First-principles data

CoAg2Cu [P4mm], (110) surface, 3.8 Å film; DFT (PBEsol); net moment: 0.44 μB/atom
Li2TaNbO6 [#146], W substituting for Nb, sublattice concentration 1/4; DFT (PBEsol) (remark: doubtful); net spin moment of the cell: 0.333 μB; largest spin moment on one atom: 0.090 μB
CdSe2O5 (001) [#15], film thickness 7.8 Å; CHGNet 0.3.0+D3(BJ) (machine-learned potential); surface energy: 0.31 J/m2
ordered PbS0.5Se0.5 (11-20) [#166], film thickness 6.5 Å; DFT (PBE); mean distance to the nearest neighbour: 2.937 Å; distance between the film's outermost nuclei: 4.313 Å; shortest distance between two atoms: 2.890 Å
Fe2CoNi (010) [#8], film thickness 3.8 Å; DFT (PBE); work function: 4.25 eV
HfZrTaSe6 [#8], ultrathin sheet, 1-layer; optB88-vdW; work function: 5.12 eV
Ta3S2O2 [#6]; rSCAN; density of states within about 0.4 eV of the Fermi level: 0.331 states/eV per atom
scandium aluminate (ScAlO3) [#161], (11-20) surface plane, film thickness 10.2 Å; DFT (PBE); mean distance to the nearest neighbour: 1.903 Å; distance between the film's outermost nuclei: 9.307 Å; shortest distance between two atoms: 1.819 Å
HoScSb2 [R-3m]; MACE-MPA-0 (machine-learned potential); volume: 27.4 Å³/atom
LaZr3Si4 [#6], Nb substituting for Zr (site 2 of 3), with 8.33% niobium and -0.75% equibiaxial strain parallel to (001) in the ordered crystal's frame; DFT (PBE); density of states within about 0.4 eV of the Fermi level: 0.451 states/eV per atom
BeSnP2 (110) [#122], film thickness 7.6 Å; BLYP; computed band gap: 0.75 eV
InGaSeTe (100) [#5], film thickness 8.4 Å; HSE06@PBE; computed band gap: 1.34 eV
PtNi2 [P2/m], (001) surface, 18.8 Å film; vdW-DF-cx; density of states within about 0.2 eV of the Fermi level: 1.642 states/eV per atom; spin polarisation near the Fermi level: -64.02 %; largest spin moment on one atom: 0.799 μB
LiBiSeTe [Pmn21], (100) surface, 4.4 Å film; DFT-LDA; electron affinity: 3.90 eV
Sc3Al2InN6 [#25]; DFT (PBEsol); longitudinal speed of sound in a polycrystal: 8.909 km/s; transverse speed of sound in a polycrystal: 5.278 km/s; elastic Debye temperature: 793.6 K
LaNi2P2 (100) [#139], film thickness 7.9 Å; DFT (PBEsol); surface energy: 1.46 J/m2